Calculated properties

formula	space group	method	remark	formation energy referenced to the P4/nmm phases of V₂S and V₂Se [meV per atom]
V₈SeS₃	I4mm, #107	DFT-r2SCAN	doubtful: it includes the strain energy of another functional's geometry	-0.632